Computed values

Formula	Symmetry	System	Functional	Remark	Highest Γ-point phonon frequency [cm⁻¹]
Fr2Tl2I3Br	Pm	+2% uniaxial strain along [001]	GGA-PBEsol	without LO-TO splitting	74
NaGeP	R3m	-	PET-OMAD-S (machine-learned potential)	without LO-TO splitting	358
AgZn₂	P-3m1	-	HSE	without LO-TO splitting	169
Ta₅Cr	C2/m	+2% uniaxial strain along [001]	PET-OMat-S (machine-learned potential)	without LO-TO splitting	213
Mg₂LuAs₂	P-3m1	-	r²SCAN	without LO-TO splitting	289
La₂Ru₂GeSi	P4mm	at 4 GPa	HSE	without LO-TO splitting	359
RaInO6I	P312	-	r²SCAN	without LO-TO splitting	691
Mg2CdZn2O5	R-3m	-	PET-MAD-S 1.6 (machine-learned potential)	without LO-TO splitting	628
Ru₂Al₃	I4/mmm	+2% uniaxial strain along [100]	GGA-PBEsol	without LO-TO splitting	414
Zr₂TiSSe₅	Cm	at 2 GPa	r²SCAN+D3(BJ)	without LO-TO splitting	325
Ga₃Al₂P₃Sb₂	R3m	-	r²SCAN	without LO-TO splitting	442
Hf₂ZnN	P6₃/mmc	at 3 GPa	GGA-PBEsol	without LO-TO splitting	568
LaMnCoP₂	I-4m2	-	GGA-PBEsol	without LO-TO splitting	437
Pb₃Sn₃Se₂Te₄	C2/m	-1.5% biaxial strain in the (010) plane	r²SCAN	without LO-TO splitting	124
ThCr2Si2-type SrCo₂Si₂	-	-	r²SCAN	without LO-TO splitting	401
IrRhZnGa	F-43m	-3% biaxial strain in the (110) plane	GGA-PBEsol	without LO-TO splitting	270